Calculated properties

crystal & space group & functional & remark & energy relative to the R3m structure [meV/atom] \\
\hline
cubic SZn & - & DFT-PBE & - & -1.15 \\
2H-CSi & No. 186 & GFN1-xTB (tight binding) & doubtful: it includes the strain energy of another functional's geometry & 33.18 \\
monoclinic InSe & No. 12 & PBEsol+D3(BJ) & doubtful: it includes the strain energy of another functional's geometry & -27.69 \\